Calculations on ZrPtS3Te (P3m1) (under biaxial strain of +0.5% in the (0001) plane) with r²SCAN+D3(BJ) yield an out-of-plane strain normal to (0001) of -0.482 %. With hybrid DFT (HSE06), we obtain for MgCd2S2Te (P3m1) (under biaxial strain of +1.5% in the (0001) plane) an out-of-plane strain normal to (0001) of -1.137 %. With r²SCAN+D3(BJ), we obtain for 1T-TaS2 (P-3m1) (under biaxial strain of -1.2% in the (0001) plane) an out-of-plane strain normal to (0001) of 0.518 %. With HSE06+D3, we obtain for LaFClI (R3m) (under biaxial strain of -1.5% in the (0001) plane) an out-of-plane strain normal to (0001) of 0.949 %. Calculations on hexagonal perovskite BaNiO3 (under biaxial strain of +3% in the (0001) plane) with DFT (r2SCAN) yield an out-of-plane strain normal to (0001) of -0.728 %. Calculations on the platinum boride Pt2B (P6_3/mmc) (under biaxial strain of +0.75% in the (0001) plane) with DFT (r2SCAN) yield an out-of-plane strain normal to (0001) of -0.646 %. Calculations on the sodium iridium telluride NaIrTe2 (P6_3/mmc) (under biaxial strain of -1.5% in the (0001) plane) with hybrid DFT (HSE06) yield an out-of-plane strain normal to (0001) of 1.326 %. Calculations on the cesium tin mercury bromide Cs2SnHgBr6 (R-3) (under biaxial strain of +3.6% in the (0001) plane) with hybrid DFT (HSE06) yield an out-of-plane strain normal to (0001) of -4.021 %. With DFT (r2SCAN), we obtain for the magnesium cadmium mercury telluride MgCdHg4Te6 (P3m1) (under biaxial strain of +0.5% in the (0001) plane) an out-of-plane strain normal to (0001) of -0.387 %. With hybrid DFT (HSE06), we obtain for B2Al4P5As (P3m1) (-0.75% biaxial strain in the (0001) plane) an out-of-plane strain normal to (0001) of 0.324 %. With DFT (r2SCAN), we obtain for the scandium indium nitride ScIn2N3 (P-3m1) (under biaxial strain of -0.5% in the (0001) plane) an out-of-plane strain normal to (0001) of 0.261 %. With r²SCAN+D3(BJ), we obtain for Sb2S2Te (R-3m) (under biaxial strain of +0.75% in the (0001) plane) an out-of-plane strain normal to (0001) of -0.786 %.